Computed values

## Sr2AgN (R3m)
HSE06 hybrid DFT results
computed band gap: 0.24 eV

## GdCuOS (#129)
HSE06 hybrid DFT results
computed band gap: 2.76 eV

## rubidium metatitanate (#63)
HSE06 hybrid DFT results
computed band gap: 5.23 eV

## BaH(OH) (P4/nmm)
HSE06 hybrid DFT results
computed band gap: 3.94 eV

## C$_{13}$H$_{11}$N$_{3}$O (#2)
r2SCAN+rVV10 results
computed band gap: 2.82 eV

## Na2FeGeS4 (I-4)
r2SCAN meta-GGA results
computed band gap: 0.77 eV

## CsAg2Br3 (Cmcm)
r2SCAN+rVV10 results
computed band gap: 2.51 eV

## NbRuSn (#189)
r2SCAN meta-GGA results
computed band gap: 0.00 eV

## K$_{3}$NdSm$_{2}$Te$_{6}$ (#12)
HSE06 hybrid DFT results
remark: 4f levels left out
computed band gap: 1.86 eV

## GdPd$_{2}$Au$_{3}$ (#44)
HSE06 hybrid DFT results
computed band gap: 0.00 eV

## Rb3La3PuS8 (R-3m)
HSE06 hybrid DFT results
computed band gap: 2.05 eV

## magnesium aluminum oxide (#160)
r2SCAN meta-GGA results
computed band gap: 5.49 eV

## Sr$_{2}$Au$_{4}$InGe$_{3}$ (#115)
r2SCAN meta-GGA results
computed band gap: 0.00 eV

## Ag4RhF7 (F-43m)
GW (G0W0 from r2SCAN) results
computed band gap: 2.51 eV

## Y$_{2}$ScZn$_{6}$ (#191)
r2SCAN meta-GGA results
computed band gap: 0.00 eV

## La$_{3}$AlSn (#12)
r2SCAN meta-GGA results
computed band gap: 0.00 eV